Simulation summary

- MgCd2Zn2O5 [Cc, No. 9]: r2SCAN meta-GGA ΔEf -1.69 eV per atom
- HfBi [P63/mmc]: r2SCAN meta-GGA ΔEf -0.10 eV per atom
- MgHgPbSnTe4 [P2/m]: r2SCAN meta-GGA ΔEf -0.41 eV per atom
- LaPd6Sb [P4/mmm, No. 123]: MACE-MPA-0 (machine-learned potential) ΔEf -0.58 eV per atom
- La2Ru2PbSi [P4mm, No. 99]: HSE06 hybrid DFT ΔEf -0.64 eV per atom
- Ta3Mo4 [I4mm, No. 107]: r2SCAN meta-GGA ΔEf -0.15 eV per atom
- LaErLi2Si2 [P-3m1, No. 164]: DFT (PBEsol) ΔEf -0.54 eV per atom
- SnGe8C7 [P3m1, No. 156]: HSE06 hybrid DFT (remark: doubtful: it includes the strain energy of another functional's geometry) ΔEf 0.79 eV per atom